First-principles data

When a neutral V$_{Pt}$ center in Co-Pt-Ni compound Co$_2$PtNi (I4/mmm, #139) (simulation box of 36 atoms) is calculated with r²SCAN+rVV10, the D(E) averaged from about 0.4 eV below to about 0.4 eV above E$_F$ is 0.842 states/eV per atom, the spin polarization near the Fermi level is -66.29 %, the total spin magnetic moment of the cell is 45.52 μB and the largest single-site spin moment (m$_{max}$) is 2.128 μB. When a neutral V$_{Tl}$ center in thallium copper nickel fluoride (Tl$_2$CuNiF$_6$) (P4/mmm, #123) (simulation box of 30 atoms) is calculated with vdW-DF2 (remark: not the ground state; doubtful), the D(E) averaged from about 0.4 eV below to about 0.4 eV above E$_F$ is 0.424 states/eV per atom, the spin polarization near the Fermi level is 9.20 %, the total spin magnetic moment of the cell is 2.449 μB and the largest single-site spin moment (m$_{max}$) is 1.639 μB. When Fe2Si (P-3m1) is calculated with DFT (PBEsol), the D(E) averaged from about 0.4 eV below to about 0.4 eV above E$_F$ is 0.674 states/eV per atom, the spin polarization near the Fermi level is 22.90 % and the largest single-site spin moment (m$_{max}$) is 2.551 μB. When Nb$_3$SiN (Cmcm, #63) is calculated with rMS-RPBEl (remark: doubtful: the average over energy may be far from the value at the Fermi level itself, and can even change the other way), the D(E) averaged from about 0.4 eV below to about 0.4 eV above E$_F$ is 0.445 states/eV per atom. We ran DFT-LDA on the Sr-Pt-Al compound SrPtAl$_6$ (P4/mmm, #123) (remark: doubtful) and found that its D(E) averaged from about 0.4 eV below to about 0.4 eV above E$_F$ is 0.275 states/eV per atom. When a Si$_{Ga}$ center (site 1 of 3) in scandium gallium germanide (Sc$_4$Ga$_3$Ge) (Pmm2, #25) (1 out of 12) is calculated with r2SCAN meta-GGA, the D(E) averaged from about 0.4 eV below to about 0.4 eV above E$_F$ is 0.649 states/eV per atom. When a neutral Si$_{Ni}$ center in scandium ruthenium nickel silicide (ScRuNiSi$_2$) (I$\bar{4}$m2, #119) (simulation box of 25 atoms) is calculated with HSE03, the D(E) averaged from about 0.4 eV below to about 0.4 eV above E$_F$ is 0.380 states/eV per atom. When a Nb$_{Zr}$ center in Zr-Pd-Al compound Zr$_2$PdAl$_3$ (R$\bar{3}$m, #166) (1 out of 8) is calculated with DFT-LDA, the D(E) averaged from about 0.4 eV below to about 0.4 eV above E$_F$ is 0.841 states/eV per atom. When an As$_{S}$ center in WSTe (F$\bar{4}$3m, #216) (1 out of 16) is calculated with DFT (PBEsol), the D(E) averaged from about 0.4 eV below to about 0.4 eV above E$_F$ is 0.611 states/eV per atom. When a neutral Fe$_{Mn}$ center in Mn-Fe-Co compound MnFeCo$_2$ (I$\bar{4}$m2, #119) (simulation box of 32 atoms) is calculated with HSE06 hybrid DFT, the D(E) averaged from about 0.4 eV below to about 0.4 eV above E$_F$ is 0.298 states/eV per atom, the spin polarization near the Fermi level is -46.63 %, the total spin magnetic moment of the cell is 81.02 μB and the largest single-site spin moment (m$_{max}$) is 3.727 μB. When a neutral Sb$_{Sc}$ center (next to 6 Sb) in Sc$_3$Sb$_2$S (P$\bar{3}$m1, #164) (simulation box of 24 atoms) is calculated with AM05, the D(E) averaged from about 0.4 eV below to about 0.4 eV above E$_F$ is 0.355 states/eV per atom. When Ba2ZnGa4Si3 (P-4m2) is calculated with vdW-DF2, the D(E) averaged from about 0.4 eV below to about 0.4 eV above E$_F$ is 0.300 states/eV per atom. We ran HISS+SOC on an Y$_{La}$ center in La-Ru-Ni compound La$_2$RuNi$_3$ (R$\bar{3}$m, #166) (1 out of 8) and found that its D(E) averaged from about 0.4 eV below to about 0.4 eV above E$_F$ is 0.513 states/eV per atom. When a neutral Ru$_{Ba}$ center (9-fold site) in 6H-perovskite Ru$_2$LaBa$_3$O$_9$ (simulation box of 30 atoms) is calculated with DFT (PBEsol) (remark: doubtful: the moment doesn't fit the electron count, so bands are partly filled on this k-mesh), the D(E) averaged from about 0.4 eV below to about 0.4 eV above E$_F$ is 0.488 states/eV per atom, the spin polarization near the Fermi level is -16.38 %, the total spin magnetic moment of the cell is 3.794 μB and the largest single-site spin moment (m$_{max}$) is 0.797 μB. When Sc4PdGa3 (Pmm2) is calculated with vdW-DF2, the D(E) averaged from about 0.4 eV below to about 0.4 eV above E$_F$ is 0.842 states/eV per atom. We ran r2SCAN meta-GGA on a neutral Pd$_{Cu}$ center (site 3 of 4) in Sc-Pd-Cu compound Sc$_3$PdCu$_8$ (P3m1, #156) (simulation box of 36 atoms) and found that its D(E) averaged from about 0.4 eV below to about 0.4 eV above E$_F$ is 0.567 states/eV per atom. We ran HSE12s on a neutral Al-on-Rh antisite in Hf3Rh2PdAl3 (P31m) (27-atom cell) and found that its D(E) averaged from about 0.4 eV below to about 0.4 eV above E$_F$ is 0.320 states/eV per atom. We ran GFN1-xTB (tight binding) on B7N5P2 (R3m) and found that its D(E) averaged from about 0.4 eV below to about 0.4 eV above E$_F$ is 0.038 states/eV per atom. We ran r²SCAN+D3(BJ) on hafnium tin tantalum selenide (HfSnTaSe$_6$) (R3, #146) and found that its D(E) averaged from about 0.4 eV below to about 0.4 eV above E$_F$ is 0.230 states/eV per atom and its mixing enthalpy with respect to R$\bar{3}$ Hf$_2$TaSe$_6$ and R$\bar{3}$ Sn$_2$TaSe$_6$ is 6.193 meV/atom. When a Ni$_{Si}$ center in iridium silicide (Ir$_2$Si) (Pnma, #62) (1 out of 8) is calculated with MS-B86bl, the D(E) averaged from about 0.4 eV below to about 0.4 eV above E$_F$ is 0.574 states/eV per atom. When a Pd$_{Pt}$ center in Ru-Pt-Al compound RuPtAl$_2$ (P4/mmm, #123) (1 out of 8) is calculated with r²SCAN+rVV10, the D(E) averaged from about 0.4 eV below to about 0.4 eV above E$_F$ is 0.169 states/eV per atom. When a Zr$_{Ti}$ center in titanium sulfide (TiS) (P$\bar{6}$m2, #187) (1 out of 18) is calculated with HSE06 hybrid DFT, the D(E) averaged from about 0.4 eV below to about 0.4 eV above E$_F$ is 0.127 states/eV per atom. We ran BEEF-vdW on titanium lead oxide (Ti$_{17}$PbO$_{18}$) (R3m, #160) and found that its D(E) averaged from about 0.4 eV below to about 0.4 eV above E$_F$ is 0.239 states/eV per atom. We ran r2SCAN meta-GGA on a N$_{C}$ center (next to 2 Nb and 2 Si) in NbSi$_2$C$_3$ (Cm, #8) (1 out of 15) and found that its D(E) averaged from about 0.4 eV below to about 0.4 eV above E$_F$ is 0.317 states/eV per atom.